Calculated properties

Q: What does LC-ωPBE give for a Si dangling bond with two C back-bonds and one N back-bond near the nitridated SiO2/4H-SiC(11-20) interface (0.6 Å into the 4H-SiC from interface 2, total charge 0, reaction: Si• + H2 → Si-H + H) (remark: one path at one site in one model; the end was held apart, and is no minimum; the same calculation in HSE06 missed its lab check)?
A: The ΔEFS vs. DB⁰ + H2(g) is 0.87 eV.

Task: estimate the HISS result for a Ga dangling bond (backed by three N) near the interface of Si3N4 on the polar faces of Al0.25Ga0.75N (0.6 Å into the Al0.25Ga0.75N from interface 1, the metal face, (0001), of Al0.25Ga0.75N against Si3N4, total charge 0, reaction: Ga• + H2 → Ga-H + H) (remark: one path at one site in one model; the released atom ends up bonded, not free; an end point may not be fully relaxed; not checked against measurements).
Answer: ΔEFS vs. DB⁰ + H2(g) 1.04 eV and E(separated products) − E(separated reactants) 0.95 eV